| Crystal | Space group | System | Method | Result |
|---|---|---|---|---|
| Ta3MoN2 | P3m1 | - | HSE06 | N(E) within ~0.2 eV of EF 0.415 states/eV per atom |
| Li3YSb2 | P-3m1 | - | PBEsol | N(E) within ~0.2 eV of EF 0.069 states/eV per atom |
| SrAu2Ga2 | Fddd | fixed SrRh2Ga2 cell | HSEsol | N(E) within ~0.2 eV of EF 0.385 states/eV per atom |
| PoSe3 | Im-3m | biaxially strained by +1.5% in the (001) plane | r2SCAN | N(E) within ~0.2 eV of EF 0.583 states/eV per atom; average band velocity magnitude at EF 12.38 10⁵ m/s; avg. in-plane stress (+ = tension) 1.844 GPa |
| ordered Hf2Sc0.5Ga0.5N | P-6m2 | [1-100] axis strained uniaxially by +2% | LAK | N(E) within ~0.2 eV of EF 0.442 states/eV per atom |
| A15 V3Ge | - | +3% strain along [110], no Poisson relaxation | r2SCAN | N(E) within ~0.2 eV of EF 1.354 states/eV per atom; energy difference ΔE with respect to the unstrained lattice 9.757 meV atom⁻¹; axial stress under uniaxial loading (tensile positive) 7.864 GPa |
| LaAu2GeSb | P4/nmm | - | vdW-DF3-opt1 | N(E) within ~0.2 eV of EF 0.323 states/eV per atom |
| ZrPt7 | Fm-3m | +1.5% uniaxial strain along [111] | v2-sregTM | N(E) within ~0.2 eV of EF 0.991 states/eV per atom |